Compound & Symmetry & Case & lab value & Theory & Remark & Result \\
\hline
wurtzite AlN & P63mc & - & electronic permittivity 4.6, refractive index 2.11 (at 1550 nm, 300 K) & DFT (LDA) & - & mean electronic dielectric constant ε$_{∞}$ 4.504; long-wavelength index of refraction (isotropic average) 2.122; linear birefringence (e-ray index minus o-ray index) 0.052 \\
Janus SnSSe & P3m1 & - & - & PBE+D3(BJ) & doubtful & mean electronic dielectric constant ε$_{∞}$ 10.20 \\
Al$_{4}$AsP$_{3}$ & #121 & +1% biaxial strain parallel to (001) & - & DFT (LDA) & doubtful & mean electronic dielectric constant ε$_{∞}$ 8.751; long-wavelength index of refraction (isotropic average) 2.958 \\
strontium hydride iodide & #129 & - & - & DFT (LDA) & - & mean electronic dielectric constant ε$_{∞}$ 4.653; long-wavelength index of refraction (isotropic average) 2.157; linear birefringence (e-ray index minus o-ray index) 0.026 \\
AsBaCdF & #129 & +1% strain applied along the [001] axis & - & DFT-PBEsol & doubtful & mean electronic dielectric constant ε$_{∞}$ 8.548; long-wavelength index of refraction (isotropic average) 2.924 \\
beryllium difluoride & #225 & - & BeF2 (amorphous): refractive index 1.275 (at 589 nm) & DFT-PBE & - & mean electronic dielectric constant ε$_{∞}$ 2.541; long-wavelength index of refraction (isotropic average) 1.594; linear birefringence (e-ray index minus o-ray index) 0.000 \\
O$_{4}$S$_{2}$Sn$_{2}$TiZr & #107 & - & - & DFT (LDA) & doubtful & mean electronic dielectric constant ε$_{∞}$ 10.02 \\
LiCuS & F-43m & - & - & DFT-PBEsol & doubtful & mean electronic dielectric constant ε$_{∞}$ 7.480 \\